Calculations on Na_Ga in beta-Ga2O3 in C2/m (charge -1, spin 1/2, on the Ga site with 6 O at a mean 2.00 Å, about C1 symmetry, nucleus: Ga with 6 O at 1.94 to 2.05 Å, 2.05 Å from the atom with the most spin) with r²SCAN on HSE06 geometries yield a quadrupole coupling eQVzz/h of ⁶⁹Ga of 15.5 MHz and a net spin on the atom (in its Voronoi cell) of -0.006 electrons. With DFT (PBEsol), we obtain for Mo self-diffusion along the Σ13 (431)[-111] symmetric tilt grain boundary in bcc Mo (remark: the same calculation in r2SCAN missed its lab check) an activation energy including any defect formation (along [-111]) of 2.63 eV, an activation energy including any defect formation (along [2-57]) of 2.63 eV and an activation energy in the easiest direction minus the bulk's of -1.59 eV. Calculations on Ba2HfO4 (Ruddlesden-Popper) (stress-free I4/mmm structure, axes of the undistorted Ruddlesden-Popper cell, a ≤ b) with DFT-LDA (remark: the same calculation in r2SCAN+rVV10 missed its lab check) yield a soft-mode frequency along a of 98 cm-1, a soft-mode frequency along b of 98 cm-1, a soft-mode frequency along c of 145 cm-1, a soft-mode share of the ionic permittivity along a of 0.62, a soft-mode share of the ionic permittivity along b of 0.62 and a soft-mode share of the ionic permittivity along c of 0.34. Calculations on the reaction SiMe3(NMe2) → SiMe3* + NMe2* (dissociative adsorption) on bare TiN(100) (1.16 nm² cell) with rev-vdW-DF2//r²SCAN+rVV10 (remark: not checked against measurements; its electronic state is in doubt) yield an adsorption energy before reaction (negative if bound) of -0.98 eV. Calculations on Al2O3 in R-3c (corundum-type structure, in compression along [0001], other stresses relaxed) with r2SCAN meta-GGA (remark: past the first instability in r2SCAN) yield a true compressive stress (at 24% compressive strain) of 119.4 GPa, a true compressive stress (at 26% compressive strain) of 131.4 GPa, a true compressive stress (at 28% compressive strain) of 143.7 GPa and a true compressive stress (at 30% compressive strain) of 159.4 GPa. With rev-vdW-DF2, we obtain for the dissociation of adsorbed SiF2I2 into adsorbed SiF2I and I on the Co/Si-terminated CoSi(100) surface (remark: this method missed its lab check) an activation barrier from the adsorbed reactant of 0.09 eV and an energy of the transition state relative to the gas-phase reactant of -1.17 eV. Calculations on V_Zn in InGaZnO4 in P2/m (ordered cation arrangement, net magnetization 1 μB (q = +1), 0 μB (q = 0)) with HSE06 hybrid DFT (remark: one charge is never the lowest (negative U); the carrier changes its orbital on the way; from an extrapolated curve; such barriers missed their lab check, and real ones can be far lower) yield a classical capture barrier from the configuration-coordinate curves (hole capture at charge 0) of 0.00 eV. Calculations on rutile TiO2 with 1 Ge for Ti in 8 formula units ((110) film clamped to the lattice of RuO2, space group Cm) with DFT-LDA (remark: not checked against measurements; for one orientation of the dopants) yield a strain energy relative to the stress-free cell of 98.4 meV per formula unit, a mean in-plane stress (positive if tensile) of 7.9 GPa, a strain imposed on the film's plane through the basal lattice constant (positive if tensile) of -2.26 % and a strain imposed on the film's plane through lattice constant c (positive if tensile) of 5.53 %.